DFT results

formula & space group & case & theory & remark & result \\
\hline
Pu$_{2}$O$_{2}$S & No. 164 & under uniaxial strain of +1.6% in the [0001] direction & GGA-PBEsol & - & largest spin moment on one atom 4.201 μB; energy relative to the unstrained cell 1.898 meV/atom; uniaxial stress, positive in tension 2.309 GPa \\
KCrF$_{2}$Cl$_{2}$ & No. 123 & - & MACE-MPA-0 (machine-learned potential) & not the ground state & volume 22 Å³ per atom \\